Calculated properties

At the GGA-PBEsol level, V2C in No. 164 (remark: doubtful) shows a ⟨v_F⟩ of 1.992 10⁵ m/s. At the HSE level, BaGe2 in P6/mmm (remark: doubtful) shows a ⟨v_F⟩ of 5.695 10⁵ m/s. According to GGA-PBEsol, Eu2PBr in No. 166 (under uniaxial strain of +1% in the [11-20] direction) has a ⟨v_F⟩ of 0.474 10⁵ m/s, a spin polarization near E_F of 95.37 %, a highest spin magnetic moment among all atomic sites of 6.563 μ_B, an E(ε) − E(0) of 0.439 meV atom⁻¹ and an applied uniaxial stress (σ > 0 for tension) of 0.612 GPa. At the MS-B86bl level, Ir3Ru in No. 221 (remark: doubtful) shows a ⟨v_F⟩ of 6.873 10⁵ m/s. At the r²SCAN level, PtNi2Ti in No. 123 shows a ⟨v_F⟩ of 2.617 10⁵ m/s. According to OFR2, SnCu2Sb in No. 187 (remark: doubtful) has a ⟨v_F⟩ of 8.363 10⁵ m/s. According to r²SCAN, PbTh in No. 221 (remark: doubtful) has a ⟨v_F⟩ of 3.535 10⁵ m/s. At the GGA-PBEsol level, Mo2GaC in P-6m2 shows a ⟨v_F⟩ of 3.669 10⁵ m/s. At the r²SCAN level, GaNi3 in No. 139 (+1.5% [110] uniaxial strain, lateral dimensions fixed) shows a ⟨v_F⟩ of 1.774 10⁵ m/s, an E(ε) − E(0) of 2.261 meV atom⁻¹ and an applied uniaxial stress (σ > 0 for tension) of 4.268 GPa. According to LDA, RhTi in No. 123 (under uniaxial strain of -3% in the [001] direction) has a ⟨v_F⟩ of 3.474 10⁵ m/s and an applied uniaxial stress (σ > 0 for tension) of -3.596 GPa. At the WC level, SnSb3 in No. 139 (remark: doubtful) shows a ⟨v_F⟩ of 8.756 10⁵ m/s. According to LDA, α-Ta2C (shear strain of +2.25% between the [1-100] and [0001] directions) has a ⟨v_F⟩ of 3.975 10⁵ m/s, an E(ε) − E(0) of 2.607 meV atom⁻¹ and a shearing stress of 2.567 GPa. At the SCAN level, hcp Ta in P63/mmc (remark: doubtful) shows a ⟨v_F⟩ of 4.712 10⁵ m/s. According to GGA-PBEsol, PdOsSc2 in No. 123 (remark: doubtful) has a ⟨v_F⟩ of 4.986 10⁵ m/s. According to LDA, HfWCSi in R3m (at 20 GPa) has a ⟨v_F⟩ of 3.591 10⁵ m/s. According to LDA, SnTa in No. 194 (remark: doubtful) has a ⟨v_F⟩ of 2.835 10⁵ m/s.